DFT results

Crystal & Symmetry & Case & Functional & Volume [Å³/atom] \\
\hline
Pb₃Si₃N₈ & Pm & - & optB88-vdW & 14.2 \\
Ti₂P & P6̄2m & - & DFT-r2SCAN & 14.7 \\
Hg₆TaMg & P6̄m2 & - & PET-OMat-S (machine-learned potential) & 21.6 \\
MgZn3O4 & P3m1 & - & PET-OMat-S+D3(BJ) (machine-learned potential) & 12.1 \\
ZnCu₂O₄ & I4₁/a & - & DFT-PBEsol & 10.2 \\
MgGaAlO₄ & R3m & at a pressure of 3 GPa & DFT-PBEsol & 10.2 \\
L12 Ni3Pd & Pm-3m & - & DFT-PBEsol & 11.5 \\
CuPt-ordered InGaAs2 & R3m & - & MACE-MPA-0 (machine-learned potential) & 26.8 \\